Within MS-B86bl, SnNiPd2 [P4/mmm] is found to have an average DOS within approximately ±0.2 eV of the Fermi level of 0.471 states/eV per atom and a mean carrier speed at the Fermi energy of 1.823 10⁵ m/s.
Co8Pd [I4/mmm] (under biaxial strain of +2% in the (001) plane) was studied in PBEsol+DMFT, where its calculated E_gap equals 0.00 eV.
Within AM05, LaCu2BiO2Se2 [P4mm] (+1.5% biaxial strain in the (100) plane) (remark: without LO-TO splitting) is found to have an ω_max(Γ) of 419 1/cm.
SOBr2 [P21/m] was studied in HSE06+D3(BJ), where its CBM effective mass equals 1.96 m0.
Within LDA, Zn3Ca2Se5 [R3m] is found to have a mean atomic volume of 26.2 A^3/atom.
Within BEEF-vdW, strontium carbonate [R3m] (+2% strain along [1-100], no Poisson relaxation) is found to have a lowest zone-centre optic mode frequency (negative when imaginary) of 36.04 1/cm.
MoWNb2 [Cmm2] was studied in MACE-MPA-0 (machine-learned potential), where its K_0 equals 264 GPa.
Ti3Se5S [P31m] was studied in LDA (remark: doubtful: it includes the strain energy of another functional's geometry), where its ΔH_mix relative to TiSe2 (P-3m1) and TiS2 (P-3m1) equals -0.105 meV atom⁻¹.
PdSr [R-3m] was studied in r2SCAN+SOC, where its calculated E_gap equals 0.00 eV.
SnSiGe2 [Pmm2] ([100] axis strained uniaxially by -0.8%) was studied in LDA, where its mean atomic volume equals 24.1 A^3/atom.
Li2K2SeTe [P4mm] ([110] axis strained uniaxially by -2.4%) was studied in LDA, where its mean atomic volume equals 24.6 A^3/atom.
In2AlRbI6 [R3] was studied in GGA-PBEsol, where its calculated min. direct gap equals 1.567 eV.
Within TPSS, Ge2SiC [P-4m2] (at 12 GPa) is found to have a mean atomic volume of 15.4 A^3/atom.
Ga3AlN2P2 [Cm] (+0.75% uniaxial strain along [010]) was studied in HSE06, where its calculated min. direct gap equals 0.949 eV, its E_strain equals 0.549 meV atom⁻¹ and its uniaxial normal stress (compression negative) equals 1.513 GPa.
Within r²SCAN, Hf2NbBi [P4/mmm] is found to have a mean atomic volume of 21.5 A^3/atom.
InGa3PSb3 [P3m1] was studied in HSE06, where its average DOS within approximately ±0.2 eV of the Fermi level equals 0.041 states/eV per atom.
Cu2AgSbTe4 [I-42m] (under biaxial strain of -1.5% in the (110) plane) was studied in MACE-MPA-0 (machine-learned potential), where its mean atomic volume equals 30.0 A^3/atom.
Within GGA-PBEsol, Zn2Pd2Ca [I4/mmm] is found to have a lowest zone-centre optic mode frequency (negative when imaginary) of 75.94 1/cm.
CdB2O4 [Cccm] (+1.6% uniaxial strain along [100]) was studied in GGA-PBEsol, where its calculated min. direct gap equals 3.120 eV.
Within r²SCAN, ZnSnF6 [R-3] (-1.5% biaxial strain in the (0001) plane) (remark: without LO-TO splitting) is found to have an ω_max(Γ) of 615 1/cm.
TaNbCo6Al4 [I4/mmm] (-2.25% biaxial strain in the (001) plane, other dimensions held) was studied in GGA-PBEsol, where its lowest zone-centre optic mode frequency (negative when imaginary) equals 110.7 1/cm.
Within LDA, In2Al2N2PAs [P1] is found to have a ΔH_mix relative to In4N2PAs (I-4) and Al4N2PAs (I-4) of -15.22 meV atom⁻¹.
Rh2NbHf3 [P4/mmm] was studied in GGA-PBEsol (remark: doubtful), where its phonon-induced electrical resistivity parallel to the basal plane at 300 K equals 21.84 μΩ-cm, its phonon-limited electrical resistivity ρ_c at 300 K equals 62.02 μΩ-cm, its EPC constant λ equals 0.527 and its electronic mean free path at T = 300 K equals 5.072 nm.
Al2In4PSb5 [P3m1] was studied in GGA-PBEsol, where its mean atomic volume equals 31.1 A^3/atom.
AlMg2LiSe4 [I-4] was studied in PET-MAD-S 1.6 (machine-learned potential), where its enthalpy of formation equals -1.36 eV/atom.
MgSrSSe [R3m] was studied in AFQMC, where its cohesive energy E_c equals 4.164 eV/atom.
Within GGA-PBEsol, CoYH6 [R-3m] is found to have a mean atomic volume of 7.0 A^3/atom.
SnHgS2 [P63mc] was studied in MS2, where its CBM effective mass equals 0.27 m0.
ZnAgY [P-6m2] (cell parameters taken from YAgAl) was studied in r²SCAN, where its average nearest-neighbor distance ⟨d_NN⟩ equals 2.841 angstrom and its Zn-site bond length averaged over the 3 nearest neighbours equals 2.666 angstrom.
Within r²SCAN, Sn3Si7 [R3m] is found to have an elastic stiffness coefficient c44 of 43.05 GPa, a ν_H of 0.231, a Vickers hardness (empirical model) of 7.244 GPa, a longitudinal sound speed in the polycrystalline material of 6.017 km/s, a shear sound speed (polycrystalline) of 3.560 km/s and a Debye temperature (elastic) of 405.6 K.
MnTi3 [Immm] was studied in PET-OMat-S (machine-learned potential), where its G_VRH equals 59.38 GPa, its E_VRH equals 154.3 GPa, its ν_H equals 0.300, its longitudinal sound speed in the polycrystalline material equals 6.193 km/s, its shear sound speed (polycrystalline) equals 3.313 km/s and its Debye temperature (elastic) equals 444.4 K.
CaRuPtSi2 [I-4m2] was studied in HSE06, where its elastic stiffness coefficient c33 equals 215.4 GPa, its elastic stiffness coefficient c44 equals 82.00 GPa, its ν_H equals 0.228, its longitudinal sound speed in the polycrystalline material equals 5.829 km/s, its shear sound speed (polycrystalline) equals 3.460 km/s and its Debye temperature (elastic) equals 446.0 K.